## ZnHfO3 (No. 161), (11-20) in-plane biaxial strain of +2%, no out-of-plane cell relaxation
GGA-PBEsol results
remark: doubtful: a control may not isolate what it is meant to, or may not be quite as described
electron band mass: 0.36 mₑ

## Cd2MgF6 (No. 164)
WC results
electron band mass: 0.45 mₑ